Computed values

Task: estimate the EAM (force field) result for PdAg [P21/m].
Answer: modulus of rigidity (Hill average) 38.55 GPa, Hill-averaged Young's modulus 106.0 GPa, Poisson's ratio from the Hill-averaged bulk and shear moduli 0.374, speed of sound (longitudinal, polycrystalline) 4.126 km/s, polycrystalline shear wave velocity 1.850 km/s and Debye temperature derived from elastic moduli 247.6 K